Computed values

Within hybrid DFT (HSE06), HoCoB5O10 (space group #14) (remark: 4f levels left out) is found to have a theoretical energy gap of 5.0 eV.
La2Pt2O7 (space group #227) was studied in GW (G0W0 from r²SCAN), where its theoretical energy gap equals 2.4 eV.